First-principles data

[transition-state theory on r2SCAN+rVV10 (no better than guessing on published processes)] uncovered TiN(100) compared with amorphous SiO2 having an OH density of 4.1 nm⁻², initial uptake of tricarbonyl(trimethylenemethane)ruthenium after the inhibitor trichloro(propyl)silane (100 Pa; a full layer wherever it stays), precursor at 10 Pa (remark: this method missed its lab check on sticking probabilities; first steps on ideal surfaces, not a film's selectivity; one patch of a glass that a learned potential made; the limits are for a further step that takes 1 s or no time; the reference surface relaxed to a lower form; the slab has a lower form; this approach missed its lab check on selectivity; uptake on TiN(100) is rough): lower limit of log10 of the uptake rate on TiN(100) over that on SiO2 (250 °C) = -4.6, lower limit of log10 of the uptake rate on TiN(100) over that on SiO2 (350 °C) = -5.8, upper limit of log10 of the uptake rate on TiN(100) over that on SiO2 (250 °C) = -1.9, upper limit of log10 of the uptake rate on TiN(100) over that on SiO2 (350 °C) = 0.3